Calculated properties

| Crystal | Case | Theory | Remark | Bond cleavage energy at 0 K [eV] |
|---|---|---|---|---|
| the gas-phase dissociation TiClBr2 → TiClBr + Br | - | B2GP-PLYP-D3(BJ)//ωB97X-D3(BJ) | not checked against measurements | 3.82 |
| gas-phase dissociation SiF4(NMe3) → SiF4 + NMe3 | - | ωB97M-V//ωB97X-D3(BJ) | not checked against measurements | 0.53 |
| the gas-phase dissociation GeMe3Et → GeMe2Et + CH3 | - | B2GP-PLYP-D3(BJ)//ωB97X-D3(BJ) | not checked against measurements | 3.39 |
| reaction AsHCl2(g) → AsHCl(g) + Cl(g) | - | r2SCAN-D4//ωB97X-D3(BJ) | not checked against measurements | 3.16 |
| gas-phase dissociation MoCpH(CO)2 → MoCp(CO)2 + H | - | B2GP-PLYP-D3(BJ)//ωB97X-D3(BJ) | not checked against measurements; a ground state's spin is unsure | 2.66 |
| BH → B + H (gas phase) | - | B2GP-PLYP-D3(BJ)//ωB97X-D3(BJ) | not checked against measurements | 3.40 |
| cleavage of the ScH2–OH bond in gas-phase ScH2(OH) | - | ωB97M-V//ωB97X-D3(BJ) | not checked against measurements | 5.56 |
| the gas-phase dissociation GeMe2(OMe)2 → GeMe2(OMe) + OCH3 | - | B2GP-PLYP-D3(BJ)//ωB97X-D3(BJ) | not checked against measurements | 4.09 |
| gas-phase dissociation AuMe(PMe3) → AuMe + PMe3 | - | ωB97M-V//ωB97X-D3(BJ) | not checked against measurements | 2.00 |
| reaction C2F3Cl(g) → CFClCF(g) + F(g) | parent molecule: chlorotrifluoroethylene | r2SCAN-D4//ωB97X-D3(BJ) | not checked against measurements | 5.30 |
| gas-phase dissociation Al(OMe)3 → Al(OMe)2 + OCH3 | - | ωB97M-V//ωB97X-D3(BJ) | not checked against measurements | 4.93 |
| reaction AlF(OH)(g) → Al(OH)(g) + F(g) | - | r2SCAN-D4//ωB97X-D3(BJ) | not checked against measurements | 4.89 |